Calculated properties

Task: estimate the GGA-PBEsol result for MgCu2-type SrAl2.
Answer: density of electronic states g(E) within roughly 0.2 eV on either side of the Fermi level 0.504 states/eV per atom, modulus of rigidity (Hill average) 39.90 GPa, polycrystalline Young's modulus (Hill) 95.17 GPa, second-order elastic constant C11 101.5 GPa, second-order elastic constant C12 26.69 GPa and second-order elastic constant C44 41.67 GPa

Q: What does DFT-LDA give for orthorhombic Sn2NTe (Pmm2)?
A: The density of electronic states g(E) within roughly 0.2 eV on either side of the Fermi level is 0.394 states/eV per atom.

Q: What does PBEsol+SOC give for RhPt (P4/mmm) (+1.6% biaxial strain in the (110) plane)?
A: The density of electronic states g(E) within roughly 0.2 eV on either side of the Fermi level is 1.622 states/eV per atom.

Q: What does rev-vdW-DF2 give for rhombohedral LiAuTaBr6 (R3)?
A: The density of electronic states g(E) within roughly 0.2 eV on either side of the Fermi level is 0.630 states/eV per atom.